Computed values

At the r²SCAN shifted to the HSE06 gap level, Rb₂Y₂PtO₆ in C2/m, #12 shows a refractive index at 589 nm nearly normal to the ab plane of 1.85, a principal refractive index at 589 nm (3° from a) of 2.00 and a refractive index along the b axis at 589 nm of 2.01.

At the r²SCAN+rVV10 shifted to the HSE06 gap level, SrSb₂S₄ in P2₁/c, #14 shows a refractive index (589 nm, 34° from c) of 3.12, a refractive index along the b axis at 589 nm of 3.25 and a principal refractive index at 589 nm (24° from a) of 3.71.

At the r²SCAN+rVV10 shifted to the HSE06 gap level, CsPbPuCl₆ in P1, #1 shows a refractive index n for 589 nm light polarised nearly normal to the b–c plane of 1.74, a refractive index (589 nm, 20° from c) of 1.80 and an index of refraction at 589 nm along a principal axis tilted 11° from b of 1.81.

At the r²SCAN shifted to the HSE06 gap level, KFeP₂S₇ in C2, #5 shows a refractive index at 589 nm nearly normal to the ab plane of 2.30, a refractive index along the b axis at 589 nm of 2.59 and a principal refractive index at 589 nm (7° from a) of 2.71.

According to r²SCAN+rVV10 shifted to the HSE06 gap, La₅C₂Br₉ in Pnma, #62 has a refractive index at 589 nm for light polarized along a of 2.49, a refractive index along the b axis at 589 nm of 2.34 and a refractive index n in the crystallographic c direction at λ = 589 nm of 2.63.

According to r²SCAN+U shifted to the HSE06 gap, KCaCeBr₆ in P3̄1c, #163 has a refractive index perpendicular to the c axis at 589 nm of 1.64 and a refractive index n in the crystallographic c direction at λ = 589 nm of 1.62.

According to r²SCAN+rVV10 shifted to the HSE06 gap, Cs₂Au₂TiTe₄ in C222, #21 has a refractive index at 589 nm for light polarized along a of 3.73, a refractive index along the b axis at 589 nm of 4.03 and a refractive index n in the crystallographic c direction at λ = 589 nm of 3.68.

According to r²SCAN shifted to the HSE06 gap, Ca2AlTaO6 in P21/c has a refractive index (589 nm, 11° from c) of 2.00, a refractive index along the b axis at 589 nm of 2.00 and a principal refractive index at 589 nm (24° from a) of 2.01.

At the r²SCAN shifted to the HSE06 gap level, Gd₂ReO₅ in P4/n, #85 shows a refractive index perpendicular to the c axis at 589 nm of 2.41 and a refractive index n in the crystallographic c direction at λ = 589 nm of 2.68.

According to r²SCAN+rVV10 shifted to the HSE06 gap, C₂₄H₁₄N₂ in P2₁, #4 has a refractive index (589 nm, 28° from c) of 1.87, a refractive index along the b axis at 589 nm of 2.14 and a principal refractive index at 589 nm (30° from a) of 2.32.

At the r²SCAN shifted to the HSE06 gap level, Ag5(PO4)Te in P4/nmm shows a refractive index perpendicular to the c axis at 589 nm of 2.83 and a refractive index n in the crystallographic c direction at λ = 589 nm of 2.65.

According to r²SCAN+rVV10 shifted to the HSE06 gap, InSb2S4F in C2/m has a refractive index (589 nm, 3° from c) of 3.08, a refractive index n for 589 nm light polarised nearly normal to the b–c plane of 3.73 and a refractive index along the b axis at 589 nm of 3.89.

At the r²SCAN+rVV10 shifted to the HSE06 gap level, TlSrTeI in R3m shows a refractive index perpendicular to the c axis at 589 nm of 2.56 and a refractive index n in the crystallographic c direction at λ = 589 nm of 2.57.

At the r²SCAN shifted to the HSE06 gap level, LiBaAgSiS₄ in I4̄, #82 shows a refractive index perpendicular to the c axis at 589 nm of 2.32 and a refractive index n in the crystallographic c direction at λ = 589 nm of 2.25.

According to r²SCAN shifted to the HSE06 gap, Tl₂Zr₃OF₁₂ in R3̄m, #166 has a refractive index perpendicular to the c axis at 589 nm of 1.74 and a refractive index n in the crystallographic c direction at λ = 589 nm of 1.76.

According to r²SCAN+rVV10 shifted to the HSE06 gap, SrGaAlSe₄ in P4/nbm, #125 has a refractive index perpendicular to the c axis at 589 nm of 2.43 and a refractive index n in the crystallographic c direction at λ = 589 nm of 2.62.

At the r²SCAN shifted to the HSE06 gap level, HgZr(AsO₄)₂ in C2/m, #12 shows a refractive index along the b axis at 589 nm of 1.75, a refractive index at 589 nm nearly normal to the ab plane of 1.79 and a principal refractive index at 589 nm (5° from a) of 1.86.

At the r²SCAN+rVV10 shifted to the HSE06 gap level, Rb₂SbCl₃F₂ in P1̄, #2 shows a refractive index at 589 nm nearly normal to the ab plane of 1.80, a principal refractive index at 589 nm (30° from a) of 1.85 and an index of refraction at 589 nm along a principal axis tilted 59° from b of 1.89.

According to r²SCAN+rVV10 shifted to the HSE06 gap, CsNaPaCl6 in P-31c has a refractive index perpendicular to the c axis at 589 nm of 1.59 and a refractive index n in the crystallographic c direction at λ = 589 nm of 1.58.

According to r²SCAN+rVV10 shifted to the HSE06 gap, Ca2AgBiSe4 in P2/m has a principal refractive index at 589 nm (37° from a) of 3.13, a refractive index along the b axis at 589 nm of 3.20 and a refractive index (589 nm, 17° from c) of 3.37.

According to r²SCAN+rVV10 shifted to the HSE06 gap, Ba₃AlS₄Br in Pnma, #62 has a refractive index at 589 nm for light polarized along a of 2.18, a refractive index along the b axis at 589 nm of 2.21 and a refractive index n in the crystallographic c direction at λ = 589 nm of 2.17.

According to r²SCAN+U+rVV10 shifted to the HSE06 gap, RbMgTiBr₆ in C2/c, #15 has a refractive index (589 nm, 29° from c) of 1.82, a principal refractive index at 589 nm (30° from a) of 1.84 and a refractive index along the b axis at 589 nm of 1.85.

According to r²SCAN+rVV10 shifted to the HSE06 gap, C₆H₆ClN₃ in P2₁/c, #14 has a principal refractive index at 589 nm (31° from a) of 1.56, a refractive index along the b axis at 589 nm of 1.87 and a refractive index (589 nm, 25° from c) of 2.16.

At the r²SCAN+U shifted to the HSE06 gap level, Cs₂KMnF₆ in I4/mmm, #139 shows a refractive index perpendicular to the c axis at 589 nm of 1.54 and a refractive index n in the crystallographic c direction at λ = 589 nm of 1.49.

At the r²SCAN+U shifted to the HSE06 gap level, triclinic bismuth nickelate shows a principal refractive index at 589 nm (17° from a) of 2.96, a refractive index (589 nm, 12° from c) of 3.26 and an index of refraction at 589 nm along a principal axis tilted 17° from b of 3.42.

At the r²SCAN+rVV10 shifted to the HSE06 gap level, Ga₂Te₂S in Cc, #9 shows a principal refractive index at 589 nm (29° from a) of 3.03, a refractive index (589 nm, 60° from c) of 3.28 and a refractive index along the b axis at 589 nm of 3.47.

At the r²SCAN shifted to the HSE06 gap level, KPd(SO₄)₂ in C2/m, #12 shows a principal refractive index at 589 nm (39° from a) of 1.85, a refractive index (589 nm, 36° from c) of 2.06 and a refractive index along the b axis at 589 nm of 2.09.

At the r²SCAN+U+rVV10 shifted to the HSE06 gap level, CaMnCl₄ in P2/m, #10 shows a refractive index at 589 nm for light polarized along a of 1.74, a refractive index n in the crystallographic c direction at λ = 589 nm of 1.78 and a refractive index along the b axis at 589 nm of 1.78.

According to r²SCAN+rVV10 shifted to the HSE06 gap, CdGa₂Se₂S₂ in C2, #5 has a refractive index along the b axis at 589 nm of 2.58, a refractive index at 589 nm for light polarized along a of 2.60 and an index of refraction at 589 nm for light polarized perpendicular to the ab-plane of 2.62.

At the r²SCAN shifted to the HSE06 gap level, NaGeAsO5 in C2/c shows a principal refractive index at 589 nm (3° from a) of 1.83, a refractive index along the b axis at 589 nm of 1.85 and a refractive index at 589 nm nearly normal to the ab plane of 1.87.

At the r²SCAN shifted to the HSE06 gap level, Ag₂Cr₂GeS₆ in C2/m, #12 shows a refractive index at 589 nm nearly normal to the ab plane of 2.87, a refractive index along the b axis at 589 nm of 3.10 and a principal refractive index at 589 nm (3° from a) of 3.18.

At the r²SCAN+rVV10 shifted to the HSE06 gap level, MFM-300(V(III)) (C₁₆H₈O₁₀V₂) shows a refractive index perpendicular to the c axis at 589 nm of 1.47 and a refractive index n in the crystallographic c direction at λ = 589 nm of 1.61.